{"formula": "polar Pca2₁ ZrO2 containing Al on 6.25% of cation sites together with compensating O-site vacancies on 1.56% of O sites", "case": "(001) film at -2% biaxial strain, one quasi-random Zr30Al2O63 cell, uniform polarization reversal through the tetragonal structure", "xc": "PBEsol", "remark": "not checked against measurements", "switching barrier [meV per formula unit]": 46.5, "energy of the reversed state relative to the start, with the dopants left in place [meV per formula unit]": 40.8, "spontaneous polarization (half the charge switched along c) [μC/cm²]": 50.9}